DFT results

Q: What does r²SCAN+rVV10 give for Mg_2 on bare Si(100)-p(2×2) featuring buckled surface dimers, no passivation (most stable isomer lying flat on the surface)?
A: The minimum Mg–Mg distance within the cluster is 3.07 Å, the nearest-neighbour distance to surface Si is 2.61 Å, the Hirshfeld net spin population N↑ − N↓ of the cluster is 0.4 μB and the binding energy of the cluster to the surface, relative to the free cluster in the same frozen geometry (positive if bound) is 4.25 eV.

Q: What does r²SCAN+rVV10 give for 6-atom Mg cluster on α-cristobalite SiO2(101) with 4.9 F per 100 Å² (lowest-energy 3D or upright configuration)?
A: The minimum Mg–Mg distance within the cluster is 2.90 Å, the nearest-neighbour distance to surface F is 3.12 Å, the Bader charge transfer from the cluster to the support (positive when the cluster loses electrons) is 0.23 e, the Hirshfeld net spin population N↑ − N↓ of the cluster is 0.0 μB and the binding energy of the cluster to the surface, relative to the free cluster in the same frozen geometry (positive if bound) is 0.46 eV.